Calculated properties

HSE06-D3(BJ)//r2SCAN+rVV10 gives the reaction HfCpCl3 → Hf(C5H5)Cl2* + Cl* (HfCpCl3 = trichloro(cyclopentadienyl)hafnium) on m-ZrO$_2$($\bar{1}$11) hydroxylated with 4.5 bridging OH nm⁻² (1.33 nm² cell) (remark: not checked against measurements) a reaction energy before product desorption, relative to the separated reactants of -3.55 eV.

PBE0-D3(BJ)//ωB97X-D3(BJ) gives F⁻ formation from gaseous C$_2$HF by electron-induced ion-pair dissociation, leaving C$_2$H⁺ (parent molecule: fluoroacetylene) (remark: not checked against measurements) a thermochemical threshold at 0 K of 13.85 eV.

transition-state theory with Eckart tunneling on PW6B95-D3(BJ)//ωB97X-D3(BJ) gives the protonolysis reaction Zn(C$_2$H$_5$)$_2$(g) + N$_2$H$_4$(g) → Zn(NH$_2$NH)(C$_2$H$_5$)(g) + C$_2$H$_6$(g) (remark: the same calculation in ωB97M-V missed its lab check on rates) a log10 of the high-pressure-limit rate constant (cm³ molecule⁻¹ s⁻¹) at 100 °C of -27.6, a log10 of the high-pressure-limit rate constant (cm³ molecule⁻¹ s⁻¹) at 200 °C of -25.0, a log10 of the high-pressure-limit rate constant (cm³ molecule⁻¹ s⁻¹) at 300 °C of -23.2 and a log10 of the high-pressure-limit rate constant (cm³ molecule⁻¹ s⁻¹) at 400 °C of -21.8.

rev-vdW-DF2 predicts that Ru(CH$_3$C(O)CHC(CH$_2$)O)(acac)* → Ru(acac)* + CH$_3$C(O)CHC(CH$_2$)O* on the Ru(0001) surface (acac: acetylacetonate) (remark: this method missed its lab check; the barrier may be too low, as DFT didn't follow the whole path; DFT didn't follow the whole path; an earlier saddle may be higher) has a forward activation barrier from the adsorbed reactant of 1.27 eV.

LAK on r2SCAN geometries predicts that an O atom (bonded to 2 In and 2 Ga; 3.64 Å from the defect) at interstitial H (charge -1; as H on metal; nearest metals Zn at 1.6 Å, In at 1.8 Å, In at 3.0 Å, Ga at 3.2 Å and In at 3.2 Å) in non-crystalline In–Ga–Zn oxide with [In]:[Ga]:[Zn] = 4:1:1 (remark: such values missed their lab check; a learned potential made the glass; usually not the lowest form at this charge) has a ¹⁷O quadrupole coupling constant (C_Q) of -2.37 MHz.

HSE06-D3(BJ)//r2SCAN+rVV10 gives the reaction O-Hf(NEt2)3* → O-HfH(NEt2)2* + EtN=CHMe (β-hydride elimination; following O-H* + Hf(NEt2)4 → O-Hf(NEt2)3* + HNEt2; the grafted Hf is bonded to one O and one OH of the surface) on α-cristobalite SiO2(101) with 4.9 single silanols per nm² (1.63 nm² cell) (remark: not checked against measurements) an activation energy E$_a$ of 1.85 eV.

r²SCAN predicts that an In atom (with a share of the trapped electrons; neighbours O at 2.06, 2.15, 2.30 and 2.40 Å; H at 1.75 Å; nearest metal Ga at 3.24 Å; 1.75 Å from the defect) at an O vacancy holding one H (charge -1; as H on metal; the missing O was bonded to 3 In; nearest metals Ga at 1.6 Å, In at 2.1 Å, In at 2.1 Å, In at 2.2 Å and In at 3.9 Å) in amorphous In-Ga-Zn oxide (In:Ga:Zn = 10:1:1) (remark: such values missed their lab check, which had only other elements; a learned potential made the glass; it may ionize in a larger cell; metals trap two of the electrons, and in HSE06 such forms are almost never as stable as charge +1) has a ¹¹⁵In C_Q of -481 MHz and an EFG tensor asymmetry of 0.30.

r²SCAN predicts that an O atom (bonded to 2 Ga and 1 Zn; 3.96 Å from the defect) at an O vacancy (charge 0; the missing O was bonded to 3 Ga; nearest metals Ga at 1.5 Å, Ga at 1.7 Å, Ga at 2.7 Å, Zn at 3.1 Å and Zn at 3.2 Å) in amorphous oxide of Ga and Zn in the atomic ratio 1:1 (remark: such values missed their lab check; a learned potential made the glass) has a ¹⁷O quadrupole coupling constant (C_Q) of 4.86 MHz and an EFG tensor asymmetry of 0.83.

ωB97X-D3(BJ) predicts that the protonolysis reaction MoO$_2$Cl$_2$(g) + N$_2$H$_4$(g) → MoO$_2$(NH$_2$NH)Cl(g) + HCl(g) has a d(Mo-Cl) for the reacting bond of reactant 1 of 2.24 Å, a Mayer bond order in reactant 1 of the Mo–Cl bond involved in the reaction of 1.00, a Hirshfeld charge of Mo in the first reactant of 0.89 e, a length of the reacting H–N bond in the second reactant of 1.02 Å and a H–N Mayer bond order in the second reactant (reacting bond) of 0.99.

ωB97X-D3(BJ) gives the gas-phase reaction Ru(C2H5)Cp(CO) + cyclo[NHSiH2NHSiH2] → RuH(cyclo[NSiH2NHSiH2])(C2H5)Cp(CO) (second reactant: a molecular model of a silazane ring of two Si; surface modeled: silicon nitride) (remark: a structure keeps a stray imaginary mode; a species has a lower, rearranged form) a reaction entropy ΔS$_r$ (298 K, 1 bar) of -181.6 J/(mol K) and a ΔZPE of reaction of 3.6 kJ/mol.

HSE06 gives a B interstitial (B$_{\mathrm{i}}$) in rutile MgF$_2$ [P4$_2$/mnm, #136] (remark: a lower state may be missing; the host's gap may be too narrow; this method missed its lab check) a charge-state transition level (3+/+) referenced to the VBM of 5.66 eV, a charge-state transition level (3+/+) under the CBM of 3.80 eV, a charge-state transition level (+/0) referenced to the VBM of 7.52 eV, a charge-state transition level (+/0) under the CBM of 1.95 eV, a charge-state transition level (0/-) referenced to the VBM of 7.84 eV and a charge-state transition level (0/-) under the CBM of 1.63 eV.

ωB97X-D3(BJ) gives the transition state for HN(CH$_3$)$_2$ + cyclo[OSiH$_2$OSiH$_2$OSiH$_2$] → CH$_3$N(CH$_3$)SiH$_2$OSiH$_2$OSiH$_2$OH in the gas phase (singlet path; second reactant: a molecular model of a siloxane ring of three Si; surface modeled: silica) an imag. freq. (abs. value) of 193 1/cm and a net Hirshfeld charge on the first reactant moiety of 0.36 e.

rev-vdW-DF2 gives solid As4O6 (SMILES O1[As]2O[As]3O[As]1O[As](O2)O3) (molecular crystal, space group Fd-3m, 2 formula units per primitive cell) (remark: this method missed its lab check on differences between like compounds; probably too high, as the crystal has no thermal expansion or disorder) an entropy change from crystal to vapour at 298 K and a pressure of 1 bar of 192 J/(mol K).

rev-vdW-DF2 on r2SCAN+rVV10 geometries gives an isolated P atom on suspended pristine monolayer h-BN (where it lands) a net spin moment of 3 μB.

r²SCAN gives an O atom (bonded to 1 In and 2 Ga; 3.02 Å from the defect) at an O vacancy (charge +2; the missing O was bonded to 2 In and 1 Ga; nearest metals In at 2.3 Å, In at 2.5 Å, Ga at 3.0 Å, In at 3.2 Å and Ga at 3.4 Å) in amorphous InGaZnO4 (remark: such values missed their lab check; a learned potential made the glass) a ¹⁷O quadrupole coupling constant (C_Q) of 5.58 MHz and an EFG tensor asymmetry of 0.07.

r2SCAN+rVV10 predicts that HCHO adsorbed on Si(111), with one H on each top Si atom (coverage 0.87 per nm², intact) has an adsorption-induced deformation energy of the surface of 0.01 eV, a ΔE$_{def}$ of the adsorbate of 0.00 eV, an interaction energy between the deformed adsorbate and the deformed surface of -0.16 eV, a nonlocal correlation contribution to the adsorption energy (dispersion) of -0.10 eV, a ΔZPE_ads of 0.03 eV and a highest harmonic vibrational frequency of the adsorbate of 2908 1/cm.